1. CuAuAl2S4 (I-42m): r2SCAN meta-GGA me* in the ab plane 0.21 m_e, conduction-band effective mass along c 0.29 m_e
2. Li₂CrV(PO₄)₂(OH)₂ (P-1): r2SCAN+U electron effective mass along a 5.0 m_e, conduction-band effective mass at 8° to the b direction 26 m_e
3. MnHfSb₂O₈ (Cmmm): r2SCAN+U electron effective mass along a 0.32 m_e, conduction-band effective mass along c 0.33 m_e, electron effective mass along b 0.56 m_e
4. LaAlTe₃ (C2/m): r2SCAN+rVV10 electron effective mass along b 0.52 m_e, effective mass of electrons at an angle of 18° to [10−1] 0.72 m_e, effective mass of electrons at an angle of 34° to [101] 0.92 m_e
5. CaBiS₂F (P4/nmm): r2SCAN+rVV10 me* in the ab plane 0.13 m_e, conduction-band effective mass along c 10 m_e
6. K₃IBrCl (P2₁/m): r2SCAN+rVV10 electron eff. mass (17° off the (100) normal) 0.39 m_e, electron effective mass along b 0.41 m_e, electron effective mass me* at 17° from c 0.42 m_e
7. beta-Rb₂C₂O₄: r2SCAN meta-GGA conduction-band effective mass along c 1.3 m_e, electron effective mass along a 1.6 m_e, electron effective mass along b 2.6 m_e
8. Rb₂HgF₄ (I4/mmm): r2SCAN meta-GGA me* in the ab plane 0.60 m_e, conduction-band effective mass along c 0.76 m_e